Simulation summary

[r2SCAN+rVV10] triclinic zinc phosphorus triselenide (P-1): ΔE_f = -0.37 eV atom⁻¹
[r2SCAN+rVV10] monoclinic Ag3BiI6 (C2): ΔE_f = -0.35 eV atom⁻¹
[r2SCAN+U] rhombohedral CoFe2GeO6 (R3): ΔE_f = -1.65 eV atom⁻¹
[DFT-PBE] cubic AlBe2Ni (Fm-3m): ΔE_f = -0.22 eV atom⁻¹
[r2SCAN+rVV10] rhombohedral EuGe2Li5 (R-3m): ΔE_f = -0.40 eV atom⁻¹
[DFT-PBE] orthorhombic Co2Si3TaTi2 (Cmcm): ΔE_f = -0.75 eV atom⁻¹
[DFT-r2SCAN] monoclinic Al4Mn3N10Si3 (C2): ΔE_f = -1.23 eV atom⁻¹
[DFT-r2SCAN] orthorhombic GaInO4Sr (Pnma): ΔE_f = -2.34 eV atom⁻¹
[r2SCAN+D4] hexagonal hafnium disulfide (P6_3/mmc): ΔE_f = -1.57 eV atom⁻¹
[r2SCAN+U] orthorhombic Fe9Li7O16 (P222): ΔE_f = -1.87 eV atom⁻¹
[DFT-r2SCAN] rhombohedral FeNiO3 (R3): ΔE_f = -1.32 eV atom⁻¹
[DFT-r2SCAN] LiCo3S4 (I-42m): ΔE_f = -0.63 eV atom⁻¹
[DFT-r2SCAN] tetragonal CrCuRbS4 (I-4): ΔE_f = -0.74 eV atom⁻¹
[r2SCAN+rVV10] NbBS (P-6m2): ΔE_f = -1.06 eV atom⁻¹
[DFT-r2SCAN] trigonal CN2Ta6 (P312): ΔE_f = -0.93 eV atom⁻¹
[DFT-r2SCAN] hollandite-type O8RbV4: ΔE_f = -2.61 eV atom⁻¹
[DFT-r2SCAN] monoclinic O8Ta2ZnZr (P2): ΔE_f = -3.02 eV atom⁻¹
[r2SCAN+rVV10] MgGa2Te4 (Pmn21): ΔE_f = -0.56 eV atom⁻¹
[DFT-r2SCAN] orthorhombic BReW (Fmmm): ΔE_f = -0.24 eV atom⁻¹
[DFT-r2SCAN] hexagonal B2N2U3 (P-6m2): ΔE_f = -1.03 eV atom⁻¹
[r2SCAN+rVV10] Ag2In2GeS6 (Cc): ΔE_f = -0.52 eV atom⁻¹
[PBE+U] monoclinic BiCsFe2O5 (P2/c): ΔE_f = -1.67 eV atom⁻¹
[r2SCAN+rVV10] Na3MnO4 (Pmn21): ΔE_f = -1.87 eV atom⁻¹
[HSEsol] tetragonal lithium calcium silicate (I-42m): ΔE_f = -2.85 eV atom⁻¹